Crystal; Symmetry; Case; Theory; Remark; Result
Ru(C2H5)Cp(CO)2 adsorbed on Ru(0001) precovered with 5.0 C2H5 per nm²; -; lateral cell area: 1.59 nm²; r²SCAN+rVV10//rev-vdW-DF2; "the search may have missed a lower arrangement of the layer; a rough estimate, and no saddle; the path's top lies elsewhere"; energy for the molecule to squeeze through the adlayer, with the gas-phase molecule as zero 0.59 eV
S substituting for Ti at the (101) twin boundary in C54 TiSi2; -; 2.49 at./nm² of solute, a < b < c; PBEsol + Landauer transport; "the same calculation in r2SCAN missed its lab check on pure metals' clean boundaries; the solute changed the boundary's structure; may not be converged"; "additional specific resistance due to the solute 0.452 fΩ m²; area-specific resistance 1.42 fΩ m²; average probability of electron reflection 47.8 %; Landauer–Büttiker conductance per unit area 0.3360 ×10¹⁵ S/m²"
LuPdGa2; Cmcm; r2SCAN structure, axes a < c < b; LAK; -; "a-axis ρ₀λ figure of merit in the constant-mean-free-path approximation 13.5 ×10⁻¹⁶ Ω m²; product of bulk resistivity and electron mean free path for current along b, with constant mean free path 17.4 ×10⁻¹⁶ Ω m²; c-axis ρ₀λ figure of merit in the constant-mean-free-path approximation 15.5 ×10⁻¹⁶ Ω m²; ρλ product (constant mean free path, from the direction-averaged conductivity) 15.3 ×10⁻¹⁶ Ω m²"
oxygen vacancy near the a-Al2O3/a-InGa3Zn2O8 interface; -; interface 1, depth 0.7 Å into a-Al2O3, 3 aluminum neighbors; hybrid DFT (HSE06); "one site in one model; this method missed its lab check"; isotropic Al-27 hyperfine coupling constant of the atom with the largest spin density, charge state +1 429.1 MHz
Zr–Rh pair (neutral atoms, isolated); -; unrestricted formalism, lowest electronic state obtained; scalar-relativistic r²SCAN; spin-contaminated, so the true ground state's may differ; N↑ − N↓ at 0.4 Å separation 1
substitutional N on the O site in amorphous In-Zn-O (In:Zn = 1:2); -; O site with initial bond lengths O–Zn 1.92, 1.99, 2.08 Å and O–In 2.10 Å, Fermi level at the CBM, chemical potentials from ½N2 and ½O2; DD-PBE0; "a learned potential made the glass; not checked against measurements, and a related check on crystals missed; a single hole may be bound too weakly; one site in one model"; E_f (q = 0) 4.84 eV
bare molybdenum(110); -; "Mo(C6H6)2 adsorbed on a full inhibitor layer of aniline (bound by aniline → C6H6N* + ½ H2; 2.6 per nm²), slab cell with a surface area of 1.54 nm²"; r²SCAN+rVV10; -; "closest C···H contact, C of the molecule to H of an inhibitor 2.69 Å; z(Mo, precursor) − z(top heavy atom, undisturbed layer) 4.6 Å; total Bader charge of the adsorbed molecule 0.02 e"
gaseous InCl3(NCMe); -; name: (acetonitrile)trichloroindium; ωB97X-D3(BJ); -; energy of zero-point vibrations 1.377 eV
perovskite cell of 8 CaTiO3 units with co-substitution of 1 Ti by Mg and 2 Ca by La; -; minimum-energy configuration among those examined, symmetry P1, at zero applied stress; r²SCAN+rVV10; not checked against measurements; "ECN of La 8.3; largest deviation of La from its ideal lattice site 0.17 Å; average distance from Ti to its bonded neighbors 1.949 Å; length of the shortest bond to any titanium atom 1.845 Å; ECN of Ti 5.8; largest deviation of Ti from its ideal lattice site 0.12 Å"
interstitial H at the coincidence interface of tetragonal MoSi2(110) with β-Si3N4(0001); -; Γ = 1/0.53 atoms/nm², 3:1 interface supercell, twisted by 29.9°, Si3N4 lattice strained 3.1% and 2.8%; DFT (r2SCAN); "not checked against measurements; an idealized interface, with no sites tried inside the Si3N4; may not be fully relaxed; the fracture surfaces are metastable"; free-surface segregation energy from an interstitial site in bulk MoSi2 (negative if bound), solute on the MoSi2 fracture surface -1.48 eV
As–Tl pair (neutral atoms, isolated); -; lowest-lying state found, classical elastic scattering, repulsive part of the interaction, As initially at rest, vs. Tl lab kinetic energy; scalar-relativistic r²SCAN; not checked against measurements; "nuclear stopping cross section per target atom at a projectile energy of 373 eV 719 eV Å²; nuclear stopping cross section per target atom at a projectile energy of 1118 eV 1410 eV Å²; nuclear stopping cross section per target atom at a projectile energy of 3728 eV 2710 eV Å²; nuclear stopping cross section per target atom at a projectile energy of 11184 eV 4460 eV Å²"
dissociation of adsorbed ZnF2 into adsorbed ZnF and F on Ir(111); -; -; harmonic transition-state theory on rev-vdW-DF2; this method missed its lab check on barriers; "log10 of the forward rate coefficient in s⁻¹ at 200 °C 10.7; log10 of the forward rate coefficient in s⁻¹ at 300 °C 11.0; log10 of the forward rate coefficient in s⁻¹ at 400 °C 11.1; log₁₀(k_−1/s⁻¹), reverse step, per site with θ = 1 for each reacting adsorbate, T = 300 °C 11.2; log10 of the reactive sticking coefficient at 300 °C 0.0"
a-InGaZnO (In:Ga:Zn = 1:1:2); -; "Zn atom (neighbours O at 1.91, 1.92 and 2.00 Å; H at 1.69 Å; nearest metal In at 3.02 Å; 1.69 Å from the defect) at an O vacancy holding two H (charge 0; as two H on metals; the missing O was bonded to 3 In and 1 Zn; nearest metals In at 2.1 Å, Zn at 2.3 Å, In at 2.5 Å, In at 2.6 Å and Zn at 3.4 Å)"; r²SCAN ΔSCF; "not checked against measurements; a learned potential made the glass; includes a lasting rearrangement of the glass"; Zn 2p core-level binding energy shift relative to the Zn average in the defect-free film 0.48 eV
Si dangling bond back-bonded to two N and one O near the Si4O5N2/Si(001) interface; -; 4.1 Å into the amorphous Si4O5N2 from interface 1, total charge 0, reaction: Si-F + H2O → Si-OH + HF; hybrid DFT (HSE06); "one path at one site in one model; an end point may not be fully relaxed; not checked against measurements"; "energy of the reaction's starting structure, taking the isolated uncharged passivated site plus H2O in vacuum as zero -0.04 eV; energy of the activated complex (ref. charge-neutral passivated site alone and free H2O) 1.67 eV"
amorphous WO3 with 4.1 OH per nm² (a model of tungsten's native oxide); -; reaction O-H* + HfCp2Cl2 → O-Hf(C5H5)Cl2* + CpH (HfCp2Cl2 = dichlorobis(cyclopentadienyl)hafnium), 1.46 nm² cell; optB88-vdW//r²SCAN+rVV10; "r2SCAN+rVV10 missed its lab check on barriers; a lower path may exist; one patch of a glass that a learned potential made"; "Ea from the adsorbed state 1.27 eV; ETS − E(separated reactants) 0.10 eV"
8-formula-unit SrTiO3 perovskite supercell with 4 Ca substituted for Sr; -; one quasi-random cell, (111) film at 0% biaxial strain, space group P1, pseudocubic axes a ≤ b ≤ c, single domain at 0 K and fixed strain; r²SCAN+rVV10 with PBEsol's Born charges and ε∞; "this method missed its lab check; the perovskite cell's tilts and polarity may come from its cation order; the cell is polar, so this may be a frozen ferroelectric's response; r2SCAN+rVV10 missed a lab check of how strain shifts anatase's soft mode; omits the quantum motion that keeps real SrTiO3 non-polar"; "electric-field-induced polarisation at 1 MV/cm along the softer of the two film-normal directions 15.21 μC/cm2; stored energy density at an out-of-plane field of 1 MV/cm in the softer direction 6.54 J/cm³"
ZnInGaO4; R3m; H on O's site, on the 3a site with 1 Ga + 3 Zn neighbours at a mean 1.98 Å; r²SCAN with HSE06 band edges + a hydrogenic model with r²SCAN's band mass; "the host's gap may be too narrow; this method missed its lab check"; "(0/1+) thermodynamic transition level above the valence band edge 3.00 eV; (0/1+) thermodynamic transition level below the conduction band edge 0.03 eV"
cubic InP (indium phosphide); #216; [111] tensile deformation with full transverse and shear relaxation; HSE06 on r²SCAN geometries; on a coarse k-mesh that may miss the band edges; band-gap energy at the highest point of the r2SCAN stress–strain curve 0.19 eV
corundum (aluminum oxide); -; Mo_Al center, uncharged, 3 unpaired electrons per defect, mean over crystal directions; HSE06 (partly with r²SCAN force constants) + T-matrix and Boltzmann transport; "the same calculation in r2SCAN missed its lab check; leaves out scattering by the defect's spin or reorientation"; "phononic thermal conductivity at 300 K with 1 × 10¹⁷ defects per cubic centimeter 37.3 W m-1 K-1; κ_lat(300 K) at a defect concentration of 1×10¹⁸ cm⁻³ 37.2 W m-1 K-1; lattice thermal conductivity κl (300 K, 1e19 defects/cm³) 36.0 W m-1 K-1; lattice thermal conductivity (LTC) with 1 × 10^20 defects/cm^3 at T = 300 K 29.4 W m-1 K-1; phonon heat conductivity for 1 × 10²¹ defects per cubic centimeter at 300 K 15.8 W m-1 K-1"
SiO2(101) surface in the α-cristobalite phase with a silanol number of 4.9 OH/nm² (single silanols); -; etch step (*O)3SiH + HF(g) + H2O(g) → (*O)3SiF + H2(g) + H2O(g) (HF replacing H, with H2O as the proton's relay), 1.63 nm² slab model; transition-state theory on HSE06-D3(BJ)//r²SCAN+rVV10 with a CCSD(T) cluster correction; r2SCAN+rVV10 missed its lab check on barriers; "log10 of the forward rate constant (s⁻¹) at 25 °C, starting from the adsorbed reactant -14.5; log10 of the forward rate constant (s⁻¹) at 250 °C, starting from the adsorbed reactant -3.4; log10 of the forward rate constant (s⁻¹) at 600 °C, starting from the adsorbed reactant 2.4"
Ta(110) whose terrace holds 0.8 Cl atoms per nm²; -; etch step *TaCl4 + *Cl → TaCl5(g) (the Ta is an adatom, and takes Cl from the terrace), A = 1.23 nm² per surface cell; r²SCAN+rVV10; "not checked against measurements; the initial surface has a lower form"; reaction energy including product desorption 6.36 eV
gas-phase reaction Al(N(CH3)2)2(CH3O) → Al(N(CH3)2)(CH3N)(CH3O) + CH3; -; -; a collision-limit estimate on PBE0-D3(BJ) with Lindemann falloff; not checked against measurements; log k upper limit (base 10, k in s⁻¹) at 300 °C and 100 Pa N2 -12.5
CN on the (111) surface of rhodium precovered with 4.0 carbon atoms per nm²; -; lateral cell area: 1.01 nm²; r²SCAN+rVV10//rev-vdW-DF2; "the same calculation in rev-vdW-DF2 missed its lab check on clean surfaces; the layer rearranges into a higher form than its reference, and a lower one may exist; the slab's lower magnetic state isn't used"; "ΔE_form with CH4, NH3 and H2 gases as the energy reference 2.78 eV; ΔE_ads relative to the clean surface (positive = weaker adsorption) 0.46 eV"
gaseous MoCl3(PMe3)2⁻; -; triplet, anion of: trichlorobis(trimethylphosphine)molybdenum; PBE0-D3(BJ)//ωB97X-D3(BJ); the singlet is spin-contaminated, so the true gap is probably about twice this; E(singlet) − E(triplet) 0.31 eV